Calculations on the reaction O-H* + SiH3(NSi2H6) → O-SiH3* + disilazane on non-crystalline SiO2 with 4.1 surface OH groups per square nanometer (surface cell area 1.45 nm²) with r2SCAN+rVV10 (remark: one patch of a glass that a learned potential made; the slab has a lower form) yield a lower bound on the imaginary frequency of the transition state of 187 1/cm and a ZPE correction to the transition-state energy, relative to the separated reactants of -0.01 eV.
Calculations on the reaction Si3H8(g) + H* → SiH3* + Si2H6(g) (exchange with a surface group; the molecule's Si atom gives one of its own H atoms to the leaving group, and takes the surface's) at a surface Si atom on hydrogen-terminated Si(001)-2×1 surface, in-plane strain −3.0% (positive = tensile) (2.22 nm² supercell) with r2SCAN+rVV10 yield a lower bound on the imaginary frequency of the transition state of 42 1/cm.